Calculated properties

At the DD-RSH-CAM level, the hydrogen interstitial in Pt2BaS3 in P4_12_12, tetragonal (remark: further charges may be stable) shows a transition level above valence band (+1/-1) of 1.72 eV and a transition level below conduction band (+1/-1) of 0.77 eV.

According to r2SCAN meta-GGA, a B19 AuTi(101) slab in Pmma, orthorhombic (outermost layer Ti, subsurface Ti) has a work function of 3.78 eV.

At the r²SCAN with HSE06 band edges level, fluorine substituting for oxygen in M'-type TaLuO4 (at (0.25, 0.08, 0.59), Wyckoff 4g, synthesis conditions most conducive to this defect) shows a formation energy with Fermi level in mid gap of -0.69 eV.

At the HSE06 hybrid DFT level, a hexagonal WSi2(10-11) slab in P6_222, hexagonal (outermost layer half a plane of Si, subsurface Si, from the bulk band edges) shows an ionization energy of 4.63 eV.

According to r²SCAN+rVV10, Sn2Te3 in R-3m, rhombohedral has a states at Fermi level with spin-orbit coupling of 0.44 per eV per atom.

According to r2SCAN meta-GGA, a chemically disordered alloy of Sc0.75Co0.25Pt3 in Pm-3m, cubic has a mixing energy of 20.3 meV/atom, an interaction parameter of 0.432 eV per shared site, a net spin moment of 0.21 μB/atom, a density of 17.02 g/cm³ and a volume above Vegard's law of 0.2 %.

According to r2SCAN meta-GGA, Fe migration by the interstitial mechanism in SiC (4H, charge +2) (remark: At the highest saddle the closed shell isn't the lowest electronic state; If the spin changes on the way, to 4 unpaired electrons, the barrier in r2SCAN could be as low as 2.48 eV; If the spin changes on the way, to 4 unpaired electrons, the barrier in HSE06 could be as low as 2.27 eV; If the spin changes on the way, to 2 unpaired electrons, the barrier in r2SCAN in the smaller cell could be as low as 2.63 eV; this method missed its lab check) has a migration barrier (within the (0 0 1) plane) of 3.13 eV.

At the r2SCAN meta-GGA level, the (001) surface of CaFePN in P4/nmm (ending in CaN over P) shows a work function of 2.10 eV.

According to r²SCAN+rVV10 with HSE06 band edges, a scandium antisite on the lithium site in ScLiCs2Cl6 in R-3m, rhombohedral (under the most favorable growth conditions for the defect) (remark: further charges may be stable) has a formation energy with Fermi level at valence band top (charge +2) of -7.82 eV, a formation energy with Fermi level at valence band top (charge +1) of -4.50 eV and a formation energy with Fermi level at valence band top (charge 0) of 0.09 eV.

At the r²SCAN+rVV10 with HSE06 band edges level, fluorine substituting for selenium in GaCuLa2Se5 in Cmc2_1, orthorhombic (site at 0 0.31 0.34, multiplicity 4, Wyckoff letter a) shows a zero phonon line (hole capture at charge -1) of 1.11 eV, a relaxation energy (hole capture at charge -1) of 0.62 eV, a mean phonon energy (hole capture at charge -1) of 16 meV, a lower bound on the Huang Rhys factor (hole capture at charge -1) of 39.8, a classical barrier to nonradiative capture (hole capture at charge -1) of 0.10 eV and an emission peak if radiative (hole capture at charge -1) of 0.49 eV.

According to r2SCAN meta-GGA, an A15 SnMo3(100) slab in Pm-3n, cubic (outermost layer half a plane of Mo, subsurface Mo2Sn) has a work function of 4.26 eV.

According to r2SCAN meta-GGA, the (100) surface of Ru2P in Pnma (ending in half a plane of P over Ru) has a work function of 4.81 eV.

According to r²SCAN with HSE06 band edges, interstitial Ti in orthorhombic CaTiO3 in Pnma (remark: further charges may be stable; By its imaginary polar vibration the perfect crystal would distort at 0 K, and these numbers are for the undistorted form) has an emission width at 300 K (hole capture at charge +3) of 0.67 eV.

At the r²SCAN+rVV10 with HSE06 band edges level, antimony substituting for sulfur in molybdenite (MoS2) in P6_3/mmc, hexagonal shows a transition level above valence band (0/-1) of 0.09 eV.

According to r2SCAN meta-GGA, a V3S5(01-1) slab in P1, triclinic (outermost layer half a plane of V, subsurface 5 S, from the bulk band edges) has an ionization energy of 5.02 eV.

According to r2SCAN meta-GGA, dilute oxygen substituting for nitrogen in Fe2Zr4N in Fd-3m, cubic (remark: with a chemical potential of -4.13 eV for the replaced atom) has a heat of solution from its element of -6.15 eV.

According to r²SCAN with HSE06 band edges, an arsenic-site vacancy in Al2GaAs3 in Cc, monoclinic (site at 0.37 0.42 0.12, multiplicity 4, Wyckoff letter a) (remark: further charges may be stable) has a transition level above valence band (+3/+1) of 0.18 eV, a transition level below conduction band (+3/+1) of 1.89 eV, a transition level above valence band (+1/0) of 0.94 eV, a transition level below conduction band (+1/0) of 1.14 eV, a transition level above valence band (0/-1) of 1.04 eV and a transition level below conduction band (0/-1) of 1.03 eV.

At the r2SCAN meta-GGA level, a Fe4NbTi(110) slab in F-43m, cubic (outermost layer half a plane of Fe, subsurface TiNbFe2) shows an outer atoms move out from slab middle (Fe) of -0.09 Å.

According to r2SCAN meta-GGA, cobalt interstitial migration in zinc-blende ZnSe in F-43m, cubic (q = +1, unpaired electrons: 2) has a migration barrier (in all three dimensions) of 0.53 eV.

According to r²SCAN+rVV10, PdSbTe3 in C2/m, monoclinic has a formation energy of -0.17 eV/atom.

According to r2SCAN meta-GGA, a C15 V2Ta(100) slab in Fd-3m, cubic (outermost layer 2 V, subsurface Ta) has a work function of 3.52 eV.

At the HSE06 hybrid DFT level, a Sn2Mg3O7(110) slab in Cmc2_1, orthorhombic (outermost layer O, subsurface Mg and O, from the bulk band edges) shows an ionization energy of 7.86 eV.

At the r²SCAN+rVV10 with HSE06 band edges level, Se on Sb's site in hexagonal Rb3Sb in P63/mmc (in the growth that favours it most) shows a formation energy with Fermi level in mid gap of 0.03 eV.

According to r²SCAN+rVV10, a SnSr4Se5(130) slab in I4, tetragonal (outermost layer SnSr4Se5, subsurface SnSr4Se5) has a tensile surface stress averaged over directions of 0.7 N/m.

At the r²SCAN+rVV10 with HSE06 band edges level, the tellurium self-interstitial in In2Te3 in I4_1md, tetragonal (remark: further charges may be stable) shows a zero phonon line (hole capture at charge -2) of 1.35 eV, a relaxation energy (hole capture at charge -2) of 0.34 eV, a mean phonon energy (hole capture at charge -2) of 10 meV, a lower bound on the Huang Rhys factor (hole capture at charge -2) of 32.4, a classical barrier to nonradiative capture (hole capture at charge -2) of 0.75 eV and an emission peak if radiative (hole capture at charge -2) of 1.01 eV.

According to HSE06 hybrid DFT, a potassium-site vacancy in SnAu2K2S4 in P-1, triclinic (crystallographic site 2i, (x, y, z) = (0.03, 0.26, 0.08)) (remark: further charges may be stable) has a transition level above valence band (0/-1) of 0.32 eV and a transition level below conduction band (0/-1) of 2.34 eV.

At the HSE06 hybrid DFT level, magnesium substituting for scandium in WScN3 in R3c, rhombohedral shows a transition level above valence band (+3/-1) of 1.17 eV and a transition level below conduction band (+3/-1) of 1.27 eV.

According to HSE06 hybrid DFT, the (021) surface of LaBiO4 in C2/c (ending in half a plane of O over O, half a plane of O and O, from the bulk band edges) has an ionization energy of 7.24 eV.

According to r²SCAN with HSE06 band edges, Sb vacancy in Mg2GaSbN4 in Pmn21 has a zero phonon line (electron capture at charge +3) of 1.41 eV, a relaxation energy (electron capture at charge +3) of 0.72 eV, a mean phonon energy (electron capture at charge +3) of 25 meV, a lower bound on the Huang Rhys factor (electron capture at charge +3) of 28.4, a classical barrier to nonradiative capture (electron capture at charge +3) of 0.17 eV and an emission peak if radiative (electron capture at charge +3) of 0.69 eV.

At the r²SCAN with HSE06 band edges level, tin substituting for bismuth in Bi3TeO9B in P6_3, hexagonal shows a transition level above valence band (+1/-1) of 2.41 eV and a transition level below conduction band (+1/-1) of 1.62 eV.

According to r²SCAN with HSE06 band edges, nickel substituting for copper in Ga2CuAgSe4 in I-4, tetragonal has a transition level above valence band (+1/0) of 0.61 eV and a transition level below conduction band (+1/0) of 0.69 eV.

At the r²SCAN+rVV10 with HSE06 band edges level, carbon substituting for bismuth in BiMgSr2Sb in Cmc2_1, orthorhombic (remark: further charges may be stable) shows a zero phonon line (electron capture at charge 0) of 0.83 eV, a relaxation energy (electron capture at charge 0) of 0.39 eV, a mean phonon energy (electron capture at charge 0) of 16 meV, a lower bound on the Huang Rhys factor (electron capture at charge 0) of 24.0, a classical barrier to nonradiative capture (electron capture at charge 0) of 0.13 eV and an emission peak if radiative (electron capture at charge 0) of 0.44 eV.